rhombohedral ordered In0.5Ga0.5AlO3 (R3, no. 146), substitutional Mg on the Al site (site 2 of 2), substitution level 1/8
functional: DFT-PBE
lattice constant a: 5.105 Å
lattice constant c: 13.61 Å
mean distance from the doped site to its 6 nearest neighbours: 2.085 Å
change in volume per atom: 1.132 %

tetragonal Bi2Cl5F (I4/mmm, no. 139)
functional: DFT-r2SCAN
calculated band gap: 1.66 eV

trigonal PbSi3C4 (P3m1, no. 156), substitutional Ta on the Pb site, substitution level 1/4
functional: DFT-PBEsol
remark: doubtful: it includes the strain energy of another functional's geometry
substitution energy: -3.52 eV

rhombohedral VGe2As (R3m, no. 160), ultrathin sheet, 3 layers thick
functional: DFT (LDA)
work function: 4.78 eV

BC15, ultrathin sheet, middle dopant–dopant configuration
functional: DFT-PBE
remark: doubtful
work function: 5.08 eV

D022-TiGa3, (100) face, 5.7-Å-thick slab
functional: DFT-PBE
surface energy: 1.41 J/m2

orthorhombic titanium nickel silicide (TiNiSi2) (Pmn2_1, no. 31)
functional: DFT-PBE
density of states within about 0.4 eV of the Fermi level: 0.410 states/eV per atom

K2NiF4-type Ba2RuO4 (I4/mmm)
functional: DFT-PBE
lattice constant a: 4.015 Å
lattice constant c: 13.56 Å
density: 6.681 g/cm³
mean distance to the nearest neighbour: 2.234 Å
shortest distance between two atoms: 2.008 Å
experimental value: a = 3.99, c = 13.43 Å (K2NiF4 type, powder, synthesised at 65 kbar and 1200 C, x-ray diffraction)

MnGeO3 ilmenite, neutral O self-interstitial, relative to the pure elements, supercell of 40 atoms
functional: DFT-PBEsol
formation energy: 2.11 eV

SnTiO4 (P312)
functional: rigid-ion Morse (force field)
remark: doubtful
volume: 26.0 Å³/atom

orthorhombic cobalt nickel silicide (CoNiSi) (Pnma, no. 62), (010) face, 3.6-Å-thick slab
functional: DFT-PBEsol
density of states within about 0.2 eV of the Fermi level: 1.433 states/eV per atom

trigonal lithium palladium gallium chloride (LiPdGaCl6) (P-31c, no. 163), substitutional Co on the Ga site, substitution level 1/4
functional: MACE-MPA-0 (machine-learned potential)
substitution energy: 1.84 eV

orthorhombic MoReS3Se (Pmn2_1, no. 31)
functional: r²SCAN+rVV10
density of states within about 0.4 eV of the Fermi level: 0.408 states/eV per atom

trigonal titanium tantalum niobium carbide (TiTaNbC3) (P3m1, no. 156), (11-20) face, 6.2-Å-thick slab
functional: DFT-r2SCAN
surface energy: 3.55 J/m2

Pt2Si (I4/mmm), (100) surface, 3.9 Å film
functional: DFT-PBEsol
work function: 5.46 eV
experimental value: Pt2Si (I4/mmm): work function = 5.6 eV

ReAg2Cl6 (R-3)
functional: SevenNet-l3i5 (machine-learned potential)
remark: doubtful: it includes the strain energy of another functional's geometry
formation energy: -0.56 eV/atom